Computed values

Task: estimate the rev-vdW-DF2 result for the elementary step SiI$_2$CH$_3$* + * → SiICH$_3$* + I* on tetragonal MoSi$_2$(112) with Si termination (remark: not checked against measurements).
Answer: energy of reaction with all species adsorbed separately -0.41 eV

Q: What does rev-vdW-DF2 give for the reaction CH$_3$C(C)CHCCH$_3$* + O* → CH$_3$C(C)CHCCH$_2$* + OH* on the Ru(0001) surface?
A: The d$_{TS}$(C-H), breaking bond is 1.41 angstrom, the length of the forming H-O bond in the transition state is 1.32 angstrom, the transition-state imaginary-mode wavenumber with immobile slab atoms, sign dropped is 1504 cm^-1, the q$_{ads}$(TS), net Bader charge is -1.54 e and the zero-point energy contribution to the forward activation barrier is -0.15 eV.

Task: estimate the r2SCAN+rVV10 result for a freestanding (001)-oriented Hf$_{0.5}$Zr$_{0.5}$O$_2$ thin film 6 cation layers thick, cut from the ferroelectric orthorhombic Pca2_1 phase (polarization along c, alternating Hf and Zr planes, 1 Cl⁻ adsorbed on the positive surface and as many H⁺ on the negative surface per 26 Å² cell) (remark: not checked against measurements; sensitive to the arrangement of H; the k-mesh can miss a band edge).
Answer: E$_{vac}$ − E$_{CBM}$(bulk) at the positive polar face 2.61 eV and electron affinity from the bulk CBM at the negative polar surface 2.19 eV

Q: What does RPA@PBEsol//r2SCAN+rVV10 give for HF adsorbed on bare anatase TiO2(101) (coverage 0.86 per nm², intact) (remark: not checked against measurements)?
A: The adsorption energy (negative if bound) is -0.48 eV.

Task: estimate the HISS result for Cl on O's site in amorphous In-Ga-Zn oxide (In:Ga:Zn = 1:2:1) (at an O site originally bonded to Zn at 1.99 Å, In at 2.16 Å, Ga at 2.18 Å, In at 2.23 Å) (remark: a learned potential made the glass; not checked against measurements; one site in one model; includes a lasting rearrangement of the glass).
Answer: E$_c$ − ε(-/+) 0.21 eV

Task: estimate the CCSD(T)//ωB97X-D3(BJ) result for gaseous RuI(CO) (name: carbonyliodoruthenium) (remark: not checked against measurements; a ground state's spin is unsure; probably a little low, as the bonds to iodine come out too short).
Answer: EA (vertical) 2.41 eV

Task: estimate the HSE06 on r2SCAN geometries result for a Ga atom (bonded to 4 O; 3.44 Å from the defect) at interstitial H (charge +1; as a hydroxyl; nearest metals Zn at 2.3 Å, Ga at 2.4 Å, Zn at 2.8 Å, Zn at 2.9 Å and Zn at 3.1 Å) in low-density a-InGaZnO$_4$ (ρ = 5.53 g/cm³) (remark: such values missed their lab check; a learned potential made the glass).
Answer: ⁷¹Ga NMR quadrupolar coupling parameter C_Q 22.2 MHz

Task: estimate the r2SCAN+rVV10 result for a freestanding (101)-oriented HfO$_2$ thin film 10 cation layers thick, cut from the ferroelectric orthorhombic Pca2_1 phase (polar axis along c, clean surfaces) (remark: not checked against measurements; it may have no barrier to the lower form; only metastable).
Answer: ECoN in cation layer 7 (numbered from the positive face of the polarization) 6.5, ECoN in cation layer 8 (numbered from the positive face of the polarization) 6.5, ECoN in cation layer 9 (numbered from the positive face of the polarization) 6.1 and ECoN in cation layer 10 (numbered from the positive face of the polarization) 4.9

Task: estimate the DD-r2SCAN result for Tc$_{\mathrm{Si}}$ in Si (lowest-energy configuration for each charge state).
Answer: isotropic elastic dipole in charge state +1 with the Fermi level at the VBM (positive for lattice expansion) 1.9 eV

Task: estimate the r2SCAN meta-GGA result for B on Si's site next to P on Si's site in alpha-quartz SiO2 (space group P3221) (in its lowest form at each charge) (remark: the supercell may bias an open shell's anisotropy; not checked against measurements).
Answer: lowest eigenvalue of the elastic dipole tensor in charge state +1, with the Fermi level at the VBM (positive for lattice expansion) -7.7 eV, P$_2$ (principal elastic dipole components ordered P$_1$ ≤ P$_2$ ≤ P$_3$, positive = expansive), q = +1, E$_F$ = E$_{VBM}$ -5.4 eV and highest elastic dipole principal value for the defect with charge +1, Fermi level at the top of the valence band (expansion positive) -3.4 eV

Task: estimate the RPBE//r2SCAN+rVV10 result for the reaction O-H* + Si2Cl6 → O-Si(SiCl3)Cl2* + HCl (first ligand exchange; SiCl3 = trichlorosilyl) on hydroxylated bixbyite In$_2$O$_3$(111) with 3.4 bridging OH/nm² (1.78 nm² surface cell) (remark: r2SCAN+rVV10 missed its lab check on barriers; other bonds change too).
Answer: activation barrier from the adsorbed state 0.64 eV, energy of the transition state above the separated reactants 0.83 eV and ΔE‡_overall, largest rise from any state to a subsequent one, desorption step included 0.83 eV

Task: estimate the r2SCAN+rVV10 result for a freestanding (010)-oriented ZrO$_2$ thin film 6 cation layers thick, cut from the ferroelectric orthorhombic Pca2_1 phase (polar axis along c, clean surfaces) (remark: not checked against measurements; the k-mesh can miss a band edge).
Answer: electron affinity (EA) based on the bulk conduction band edge, averaged over the top and bottom surfaces 3.27 eV

Q: What does DFT (PBEsol) give for Ti solute substituting for W at the edge dislocation with Burgers vector 1/2⟨111⟩ in W (space group Im$\bar{3}$m) (Burgers vector b = 1/2⟨111⟩, ξ = ⟨112⟩, glide on (110), linear defect density of 1 per 7.7 Å) (remark: the same calculation in r2SCAN missed its lab check)?
A: The defect–dislocation interaction energy, with attraction counted as positive is 0.21 eV.

Q: What does r2SCAN on r2SCAN+rVV10 geometries give for a surface Ti atom (bonded to 5 N, and to Cl of the adsorbate; level with the adsorbate-free surface's top heavy atom; one of 4 alike) beside intact adsorbed ZrCl4 on bare TiN (100) substrate (at a coverage of 0.86/nm²)?
A: The ground-state Bader charge of Ti is 1.80 e and the Bader charge of Ti with the core hole (hole charge included) is 1.43 e.

Task: estimate the r2SCAN+rVV10 result for the etch step *AsH + HF(g) → F (on 2 Ga) + *AsH-H (HF splitting its H-F bond) on GaAs(100)-(2×2), ending in As dimers with one H each (1.28 nm² surface cell) (remark: not checked against measurements).
Answer: intrinsic activation energy (relative to the adsorbed reactant) 0.87 eV, ΔE$_{TS}$ (relative to the separated reactants) 0.55 eV and reverse activation barrier, E$_a$,rev 0.80 eV

Q: What does r2SCAN+rVV10 give for AlN constrained to the flat-layered hexagonal structure with La (8.33% of total cations) progressively filling consecutive cation layers stacked along [0001] (supercell of Al$_{44}$La$_4$N$_{48}$, σ$_{ij}$ = 0 for all components)?
A: The average Bader charge per Al atom is 2.51 e, the average Bader charge per La atom is 1.75 e and the average Bader charge per N atom is -2.44 e.

Task: estimate the transition-state theory on r2SCAN+rVV10 (no better than guessing on published processes) result for the initial uptake of HfCl4 after the inhibitor butanoic acid (100 Pa; a layer with a one-molecule gap in each cell wherever it stays) on bare W(110) vs. amorphous Si$_3$N$_4$, NH$_2$ and NH densities 4.3 and 4.3 nm⁻² (partial pressure of the precursor: 10 Pa) (remark: this method missed its lab check on sticking probabilities; first steps on ideal surfaces, not a film's selectivity; one patch of a glass that a learned potential made; the slab has a lower form; this approach missed its lab check on selectivity; uptake on W(110) is rough).
Answer: log10 uptake rate on W(110) minus log10 uptake rate on Si$_3$N$_4$ at 150 °C 0.0 and log10 uptake rate on W(110) minus log10 uptake rate on Si$_3$N$_4$ at 350 °C 5.5

Task: estimate the harmonic transition-state theory on r2SCAN+rVV10//rev-vdW-DF2 result for Mo(PF$_2$)(PF$_3$)$_2$* dissociation into Mo(PF$_3$)$_2$* and PF$_2$* on Mo(110) (remark: the same calculation in rev-vdW-DF2 missed its lab check on barriers).
Answer: log10 k$_f$(200 °C) in s⁻¹ 7.4, log10 k$_f$(300 °C) in s⁻¹ 8.3, log10 k$_f$(400 °C) in s⁻¹ 9.0 and log10(k$_{rev}$/s⁻¹) at 300 °C, per site at unit coverages -2.8

Task: estimate the r2SCAN meta-GGA result for a Ga atom (neighbours O at 1.87, 1.91, 1.96 and 2.02 Å; H at 1.75 Å; nearest metal Ga at 2.95 Å; 1.75 Å from the defect) at an O vacancy holding one H (charge 0; as H on metal; the missing O was bonded to 3 Ga; nearest metals Ga at 1.3 Å, Ga at 1.7 Å, Ga at 2.8 Å, Ga at 3.3 Å and Ga at 3.5 Å) in a-GaZnO (Ga:Zn = 5:1) (remark: a learned potential made the glass; this form is never the stable one in HSE06).
Answer: local s spin magnetization inside the PAW sphere 0.041 electrons, p-orbital spin population in the atom's PAW sphere 0.041 electrons and local d spin magnetization in the PAW sphere 0.010 electrons

Task: estimate the r2SCAN meta-GGA result for oxygen vacancy in 1:4:1 amorphous In-Ga-Zn oxide (In:Ga:Zn cation ratio) (S7 (174-atom structural model)) (remark: a learned potential made the glass; not checked against measurements).
Answer: E$_m$ (long-range, from the deepest site), q = +2 1.62 eV

Q: What does r2SCAN meta-GGA give for one H sitting in an O vacancy of amorphous In-Zn oxide having In:Zn = 1:2 (-1 charge state, H–Zn and H–In bond lengths 1.63 and 1.84 Å, shortest H···O distance 2.54 Å) (remark: a learned potential made the glass; this method's wavenumbers just missed their lab check)?
A: The ω$_{max}$ of H (harmonic) is 1693 cm^-1 and the QTAIM charge of H is -0.43 e.

Task: estimate the HSE06 (partly with r2SCAN force constants) + T-matrix and Boltzmann transport result for O on P's site in zinc-blende InP (space group F-43m) (charge +1, no free-carrier scattering, 1e20 defects/cm³) (remark: the same calculation in r2SCAN missed its lab check on dopants that give free carriers; the defect's scattering is probably a little low; the change in the bonds probably reaches beyond the atoms calculated).
Answer: κ$_L$ at 200 K 66.6 W/m-K, κ$_L$ at 400 K 34.1 W/m-K and κ$_L$ at 600 K 22.1 W/m-K

Q: What does G₀W₀@r2SCAN + r2SCAN+rVV10 relaxation energies give for Pd$_{\mathrm{i}}$ in h-BN (remark: a lower state may be missing; less sure for a partly filled d or f shell; the host's gap may be too narrow; not converged with the cell's size; not checked against measurements)?
A: The ε(0/+) − E$_v$ is 1.83 eV and the ε(2-/0) − E$_v$ is 5.51 eV.

Q: What does r2SCAN+rVV10 give for cubic zinc-blende Ga$_{0.75}$Sc$_{0.25}$N with 8.33% of the cations substituted by Gd (no applied stress, one SQS realization with cell contents Ga$_{32}$Sc$_{12}$Gd$_4$N$_{48}$)?
A: The unit-cell volume per cation site is 25.14 Å3.